crystal, symmetry, system, theory, EA [eV]
SrAlSiH, -, "(11-20) surface slab, ≈8 Å thick, H → Br substitution at the outermost H sites", HSE06, 3.52
RbNa2TaSe4(1 0 0) surface, I-42m, film thickness 11.3 Å, HSE06, 3.53
Cd4S3Te(0 1 0) surface, Cm, film thickness 4.2 Å, PBEsol, 3.61
KZnP(11-20) surface, P-6m2, film thickness 12.1 Å, PBEsol, 2.47